Computed values

non-crystalline Al₃O₃N, reaction Al-N + HCl → Al-Cl + H-N of one molecule with one Al-N bond, in the product, for one typical 1.84 Å Al–N bond, with the attacked Al bonded to 1 O and 3 N and the leaving N to 4 Al at 102°, 107° and 118° to the bond / r2SCAN+rVV10 (remark: a learned potential made the glass; other bonds change too; the molecule falls apart with no barrier; the attacked bond doesn't fully break) / Al–N distance (attacked atom to leaving atom): 1.90 Å / internuclear distance r between the attacked aluminum and the chlorine of the attacking molecule: 2.62 Å / distance between the Cl of the molecule and the transferred H: 2.01 Å / leaving N–transferred H separation: 1.02 Å